Calculated properties

Within PBEsol, B2 MgLi (Pm-3m) is found to have a theoretical density of 1.307 g/cm^3, an avg. NN distance rNN of 2.955 Å, a unit-cell parameter a of 3.412 Å and a mean Li-site bond distance (CN = 8) of 2.955 Å.